DFT results

Formula; Symmetry; Method; Volume [Å3/atom]
As1 Sc6 Se3 Si2; #12; r2SCAN meta-GGA; 21
Bi2 Ru1 Sc8; #71; r2SCAN meta-GGA; 23
K2 Mg1 Te6 U2; #12; r2SCAN+rVV10; 37
Ba1 Cu3 S3; #223; r2SCAN meta-GGA; 19